Simulation summary

Crystal & Symmetry & Method & Bulk elastic modulus [GPa] \\
\hline
cubic NbNi$_{3}$ & Pm$\bar{3}$m & DFT (PBE) & 201 \\